Calculated properties

Calculations on PtAu5 (C2/m) (12 GPa) with HSE12 yield an average volume per atom of 16 Å³ per atom.

Calculations on La2CuZnN (P4/mmm) with PBEsol yield an average volume per atom of 20 Å³ per atom.

With HISS, we obtain for IrWO4 (I41md) a highest spin moment of any atom of 0.567 μ_B.

Calculations on Cd2TiO4 (C2/m) with PBEsol+U yield a calculated minimum direct band gap of 1.901 eV.

Calculations on BaAg2Sn3 (P6/mmm) with HSE06 yield a lowest optical-branch frequency at the BZ center (negative for an imaginary mode) of 46.44 1/cm.

Calculations on FrK2TaO4 (I-42m) with HSE06 yield a lowest optical-branch frequency at the BZ center (negative for an imaginary mode) of 46.11 1/cm.

With PBEsol, we obtain for PdSe (P42/mmc) (at 6 GPa) a unit-cell parameter a of 3.512 Å, a c-axis lattice parameter of 6.491 Å, a mass density of 7.692 g/cm3, a nearest-neighbor distance averaged over all atoms of 2.391 Å, a shortest Pd–neighbor distance in the first coordination shell of 2.391 Å and a largest Pd–ligand distance in the first coordination shell of 2.391 Å. Experimentally, PdSe (P42/m) at ambient pressure has a density of 7.8 g/cm³.

Calculations on ZnAl2SnN4 (I-4) with PBEsol (remark: doubtful) yield a κ_ph ∥ c at 300 K of 50.19 W/mK.